{"formula": "Pb2SiO6", "sg": "C2/c", "xc": "DFT-HSE06", "theoretical bandgap energy [eV]": 1.33}
{"formula": "Ti2CaSrO6", "sg": "#38", "xc": "DFT-HSE06", "total magnetic moment per atom [μ_B/atom]": 0.00}